Simulation summary

[HSE] monoclinic K6Si2H5S4F (space group C2): mean atomic volume = 23 Å³ per atom
[r²SCAN] orthorhombic CaCu2O4 (space group Fmmm): average surface energy γ_avg of the Wulff particle = 0.54 J m⁻², proportion of the equilibrium particle surface occupied by the dominant facet type = 83 %, equilibrium crystal shape (ECS) flatness = 1.63, elongation ratio of the Wulff shape = 2.4, degree of sphericity of the equilibrium crystal habit = 0.71, formation energy of a 5-nanometer particle = -1.347 eV/atom
[r²SCAN] GaAlO3 (space group P21/m), (100) surface, slab: large: E_ads(F) with this run's functional = 2.51 eV
[a fit to the RPA's screening (on r2SCAN's bands)] monoclinic Zn4TiMo3O12 (space group Cm): inverse screening radius = 1.43 Å⁻¹
[r2SCAN+rVV10] monoclinic RuVO2F6 (space group C2): theoretical density = 4.30 g/cm^3, energy above the convex hull of competing phases = 68 meV per atom, cohesive energy (E_coh) = 4.48 eV/atom
[r²SCAN] cubic Ti6AgAu (space group Pm-3): largest atom-resolved magnetic moment = 0.35 μ_B, μ_0M_s = 0.00 T, abs(P(EF)) = 0.00 %, E(lowest non-FM order) − E(FM) = -6 meV per magnetic atom
[r²SCAN] tetragonal LaCoN2 (space group I-42d): magnetic moment = 0.0 μ_B/atom
[r2SCAN+rVV10] tetragonal Ta3S (space group P4/nmm), no spin: enthalpy of formation = -0.5 eV/atom